## the gas-phase reaction AlCl2(OEt) → AlCl2 + OEt
a collision-limit estimate on r²SCAN-D4//PBE0-D3(BJ) results
remark: not checked against measurements
common logarithm of an upper bound on the high-pressure-limit rate constant in s⁻¹ at 200 °C: -29.4
common logarithm of an upper bound on the high-pressure-limit rate constant in s⁻¹ at 300 °C: -20.9
common logarithm of an upper bound on the high-pressure-limit rate constant in s⁻¹ at 400 °C: -14.9

## Br in place of one Al atom in the top plane of the Al-terminated RuAl(100) surface
rev-vdW-DF2 results
remark: metastable, as the impurity lies over 1 eV lower away from the site
Br height above the topmost atoms of the clean surface: 0.37 angstrom
off-site displacement of Br: 0.37 angstrom
d$_{min}$(Br–Ru): 2.54 angstrom
Br Bader charge: -0.32 e
maximum host-atom displacement: 0.14 angstrom